Simulation summary

GaSb (F-43m) with Zn on 6.25% of the Ga sites (1.1×10²¹ cm⁻³), periodic array of neutral dopants, at the undoped r2SCAN+rVV10 lattice, no spin-orbit coupling
functional: HSE06 on r²SCAN geometries
remark: not checked against measurements
ratio of doped to pristine band group velocity at the Fermi level, with supercell folding corrected for: 1
Bloch character of the unfolded band at the Fermi energy: 94 %
relative Zn weight in the band's Fermi-surface states: 2.3 %
site-projected band weight at the Fermi surface (replaced atom, before doping): 1.5 %

ZrCp(NMe2)3 adsorbed on fluorinated β-Ga2O3(010), with 2.9 terminal F and 8.7 bridging F per nm², adsorbed without dissociation, 0.73/nm²
functional: r²SCAN+rVV10
remark: the surface is metastable, as it has a lower form; a bond of the surface opens
energy cost of deforming the surface to its adsorbed geometry: 2.80 eV
E(adsorbate in adsorbed geometry) − E(relaxed free adsorbate): 2.18 eV
adsorbate-surface interaction energy relative to the deformed fragments: -8.45 eV
ΔEc,nl on adsorption (nonlocal dispersion term): -1.01 eV

hexagonal boron nitride, substitutional Be impurity at the B site paired with a substitutional C impurity at the N site, at the measured lattice, charge +1, spin 1/2, about Cs symmetry, nucleus: B with 3 N at 1.44 to 1.46 Å, 1.46 Å from the atom with the most spin, mean of 2 alike, the lower in isotropic coupling's size of 2 such
functional: hybrid DFT (HSE06)
remark: in a test radical the isotropic part was over 25% off the all-electron value
boron-11 hyperfine tensor eigenvalue closest to zero: -5.32 MHz
intermediate-magnitude principal value of the ¹¹B hyperfine tensor: -12.9 MHz
largest-magnitude principal value of the ¹¹B hyperfine tensor: -15.0 MHz
core spin-polarisation contribution to the ¹¹B Fermi contact term: 0.42 MHz

reaction HCl* + O* → OH* + Cl* on Si-terminated ZrSi2(021) (axes c < a < b)
functional: r²SCAN+rVV10//rev-vdW-DF2
remark: the same calculation in rev-vdW-DF2 missed its lab check
ETS − EIS, with the reactants adsorbed separately as the initial state: 0.01 eV

layer of H atoms adsorbed on the (110) surface of CoSi2 terminated by Co and Si, H coverage of 9.9 atoms/nm²
functional: RPBE on rescaled rev-vdW-DF2 geometries
remark: the same calculation in rev-vdW-DF2 missed its lab check on pure metals; metastable, as a structure with another adatom moved lies lower
average H binding energy per atom relative to gas-phase ½ H2, negative when exothermic: -0.17 eV

ditantalum silicide (I4/mcm, no. 140), isolated [001] nanowire with a diameter of 0.98 nm, made, 24 atoms per unit cell, composition Ta16Si8, competing magnetic state with local moments up to 0.15 μ_B summing to 0.79 μ_B
functional: PBEsol on rescaled r²SCAN geometries
remark: partly reconstructed from the ideal cut; functionals differ widely on its moments
relative energy per cell of 24 atoms (reference spin state: largest moment 0.09 μB, sum of moments 0.25 μB): 0.017 eV

reaction of Al(CH3CH(CH2)CH3)3* with NiCl2* to form Al(CH3CH(CH2)CH3)3Cl* and NiCl* on Al-terminated Ni2Al3(10-11)
functional: rev-vdW-DF2
remark: this method puts whole depositions too far uphill
ΔE_rxn (species adsorbed separately): -0.06 eV

a single Mg adatom on monolayer MoSe2
functional: r²SCAN+rVV10
closest Se separation at the diffusion saddle point (lowest-barrier hop): 2.92 Å
Δz from the clean surface's topmost atom, at the saddle point of the hop with the lowest activation energy: 2.42 Å
net Bader charge at the saddle point of the lowest-energy hopping path: 0.55 e
unsigned Hirshfeld spin moment of the adatom in the transition state for the easiest hop: 0.00 Bohr magnetons